Si$_{4}$GeC$_{3}$ (P-43m) by DFT (LDA) => mixing enthalpy with respect to F-43m SiGe and F-43m SiC 392.9 meV per atom
Si2GeC (P-4m2) by SevenNet-l3i5 (machine-learned potential) (remark: doubtful: the cell and its end members may not have kept one structure) => mixing enthalpy with respect to F-43m SiGe and F-43m SiC 250.8 meV per atom
Si4Ge3C (P-43m) by MACE-MPA-0 (machine-learned potential) => mixing enthalpy with respect to F-43m SiGe and F-43m SiC 259.0 meV per atom